When a neutral La-on-Ga antisite in La2Ga2Sn (P4/mbm) (30-atom cell) is calculated with DFT-HSE06, the N(E) within ~0.4 eV of EF is 0.478 states/eV per atom.
When CsCl-type NiMn is calculated with r2SCAN+rVV10, the N(E) within ~0.4 eV of EF is 0.496 states/eV per atom, the spin polarization near the Fermi level is -37.63 % and the maximum local spin moment is 3.840 Bohr magnetons.
When a Hf_Zr⁰ center in HfZr2TiSi8 (Amm2, No. 38) (36-atom cell) is calculated with DFT-HSE06, the N(E) within ~0.4 eV of EF is 0.214 states/eV per atom.
We ran r2SCAN+rVV10 on a Pb_In center (site 1 of 2) in Cu15In4 (P4/mmm, No. 123) (12.5% Pb) (remark: doubtful) and found that its N(E) within ~0.4 eV of EF is 0.324 states/eV per atom.